Simulation summary

Q: What does HISS give for a silicon vacancy near the interface of HfO$_2$/SiO$_2$ on Si$_{0.75}$Ge$_{0.25}$(001) coherently strained to Si (3.1 Å into the Si0.75Ge0.25 from interface 4, the lower (001) face of Si0.75Ge0.25 against SiO2, at a site bonded to 2 Ge + 2 Si, Fermi level at the VBM of Si0.75Ge0.25, against Si) (remark: one site in one model; a nearby site is lower; a lower state of another sort isn't counted; not converged with the cell's size; not checked against measurements)?
A: The E$_{form}$(q = +1) is 3.99 eV.